* rhombohedral PdSr2Zn (space group No. 160), (0001)-oriented surface: RPA, on RPBE's structures adsorption energy ΔE_ads of H at the random-phase approximation (RPA) level -0.46 eV
* monoclinic B2Pd5 (space group No. 15), (100)-oriented surface: RPA, on RPBE's structures adsorption energy ΔE_ads of H at the random-phase approximation (RPA) level -0.17 eV, CO adsorption energy (RPA) -0.99 eV, atomic hydrogen adsorption energy minus CO adsorption energy within the random-phase approximation (RPA) 0.82 eV
* orthorhombic Rh2SiZr (space group No. 63), (130)-oriented surface: RPA, on RPBE's structures adsorption energy ΔE_ads of H at the random-phase approximation (RPA) level -0.61 eV
* Tb3ThN4 (space group Cmmm), (201) surface, sites: 1: RPA, on RPBE's structures adsorption energy ΔE_ads of H at the random-phase approximation (RPA) level -0.21 eV